With optB86b-vdW, we obtain for CsNdCuTe3 (Cmcm) a volume of 35.3 Å³/atom.
Calculations on LaInBiAs (P2$_{1}$/m, #11) with r2SCAN+rVV10 yield a net magnetic moment of 0.00 μB/atom.